Calculations on Y2Ni2Te [P-6m2, no. 187] with r²SCAN+rVV10 yield a volume per atom of 21.9 Å^3/atom.
Calculations on SrBi2O4 [C2/m, no. 12] with PET-OMAD-S+D3(BJ) (machine-learned potential) yield a volume per atom of 16.5 Å^3/atom.
Experimentally, unstrained In2O3 (bixbyite, Ia-3) has a band gap of 2.7 eV (indirect, from optical absorption, approximate). With DFT-HSE06, we obtain for Rh2O3(II)-type In2O3 (+1.5% biaxial strain in the (010) plane) a calculated energy band gap of 2.38 eV.
With PET-OMat-S (machine-learned potential), we obtain for ordered W0.75Mo0.25N [P3m1, no. 156] a volume per atom of 11.9 Å^3/atom.
With DD-r²SCANH, we obtain for Mg2ZnO3 [Cc, no. 9] a calculated smallest valence-to-conduction band gap at the same k-point of 5.806 eV.
With SOGGA, we obtain for ZnAgCu [I4mm, no. 107] an electronic density of states near the Fermi level (within about 0.2 eV) of 0.254 states/eV per atom.
With DFT-r2SCAN, we obtain for LaY3O6 [R3, no. 146] a lowest zone-center optical phonon frequency (negative if imaginary) of 127.8 1/cm, an orientationally averaged electronic relative permittivity εr,∞ of 3.991, a static refractive index n(0) averaged over directions of 1.998 and a signed birefringence (nε − nω) of -0.053.
Calculations on Zr3AlC [Pm-3m, no. 221] with WC yield a calculated energy band gap of 0.00 eV.
Calculations on Zn5Si [P-62m, no. 189] with DFT-HSE06 yield a calculated energy band gap of 0.00 eV.
With PET-MAD-S 1.6 (machine-learned potential), we obtain for MoSe3 [P6322, no. 182] a lowest zone-center optical phonon frequency (negative if imaginary) of -72.18 1/cm.
With DFT-PBEsol, we obtain for TaZrMn4 [F-43m, no. 216] (on the lattice of HfZrMn4) (remark: without LO-TO splitting) a highest-frequency Γ mode without LO–TO splitting of 325 1/cm.
In the lab, ZnSe0.5Te0.5 (alloy, F-43m) at ambient pressure shows a band gap of 2.12 eV. Calculations on ordered ZnSe0.5Te0.5 [P3m1, no. 156] (at 2 GPa) with RS-DDH yield a calculated energy band gap of 1.56 eV.
Calculations on Rb2NaBeF6 [Fm-3m, no. 225] with DFT-PBEsol yield an E_f of -2.56 eV atom⁻¹.
With SCAN, we obtain for InAuNiSn [P3m1] a volume per atom of 19.1 Å^3/atom.
Calculations on Ti6Rh2Mn3Co [I4mm, no. 107] with DFT-r2SCAN yield a longitudinal wave speed cL in a polycrystal of 6.650 km/s, an isotropic aggregate VS of 3.558 km/s and a Debye temperature ΘD from the average sound velocity of 497.0 K.
With SCAN, we obtain for MgWO4 [Cmcm] a hole effective mass mh* harmonically averaged over directions of 1.407 m_0.